crystal; symmetry; case; functional; remark; result
RbCuCaS2; Cmme; -; DFT (PBEsol); -; formation energy per atom -1.2 eV/atom
B2Al2P3Sb; Cm; -; GAM; -; cell volume per atom 17 Å³ per atom
W3Ti2Ta3; Immm, orthorhombic; +1.6% uniaxial strain along [001], other dimensions held; HISS; -; "density of states N(E) averaged over approximately EF ± 0.2 eV 0.668 states/eV per atom; E_strain 4.481 meV per atom; axial stress under uniaxial loading (tensile positive) 4.792 GPa"
CoRbO6Br; P312, trigonal; on the lattice of RbCoO6I; r2SCAN meta-GGA; -; "mean nearest-neighbour (NN) spacing 1.954 angstrom; average Br-site bond length (6 nearest neighbors) 1.827 angstrom"
AgScSe2; P-3m1, trigonal; -; AM05; -; cell volume per atom 21 Å³ per atom
Ge4SPoTe2; Fmm2; +0.8% biaxial strain in the (001) plane; MN15; doubtful: the result may owe much to the strain of another method's geometry; calculated electronic band gap 1.9 eV
CdI2; -; sheet; GLLB-SC; -; electron effective mass m* 0.49 mₑ
ZrHfCu; I4mm; -; PET-OMat-S (machine-learned potential); -; cell volume per atom 19 Å³ per atom